Computed values

r2SCAN+rVV10 run on trigonal Co24 Se50 Ta1 [P-3m1] finished: formation energy = -0.33 eV/atom
r²SCAN run on orthorhombic Ba1 Pd1 Te2 [Cmcm] finished: formation energy = -1.14 eV/atom
r²SCAN run on tetragonal Ga11 Hf4 Zn1 [P4mm] finished: formation energy = -0.40 eV/atom
r²SCAN run on SrHf(AsO4)2 [C2/m] finished: formation energy = -2.39 eV/atom
r²SCAN run on monoclinic Al1 Ge1 K1 O4 [P21] finished: formation energy = -2.46 eV/atom
r²SCAN run on orthorhombic B8 Co1 Fe1 [Fdd2] finished: formation energy = -0.06 eV/atom
r²SCAN run on TaMo7Ge4Si12 [P4/mmm] finished: formation energy = -0.33 eV/atom
r²SCAN run on tetragonal S4 Sc4 Se1 [I4/m] finished: formation energy = -2.15 eV/atom